First-principles data

O vacancy with added H near the interface of orthorhombic Hf$_{0.5}$Zr$_{0.5}$O$_{2}$(100) on amorphous SiO$_{2}$, 1.8 Å into the orthorhombic Hf0.5Zr0.5O2 from interface 1; hybrid DFT (HSE06) (remark: one site in one model; shallow levels aren't counted; the passivant doesn't stay bonded at the defect; a nearby site is lower; a lower state of another sort isn't counted; includes a wider rearrangement of the stack; its depth differs with its charge); stable charge with the Fermi level at the VBM of orthorhombic Hf0.5Zr0.5O2 3 e; stable charge with the Fermi level at the CBM of orthorhombic Hf0.5Zr0.5O2 -1 e
O vacancy with added H near the interface of orthorhombic Hf$_{0.5}$Zr$_{0.5}$O$_{2}$(100) on amorphous Al$_{2}$O$_{3}$, 0.7 Å into the amorphous Al2O3 from interface 1; HISS (remark: one site in one model; shallow levels aren't counted; the passivant doesn't stay bonded at the defect; its depth differs with its charge); stable charge with the Fermi level at the VBM of orthorhombic Hf0.5Zr0.5O2 3 e; stable charge with the Fermi level at the CBM of orthorhombic Hf0.5Zr0.5O2 1 e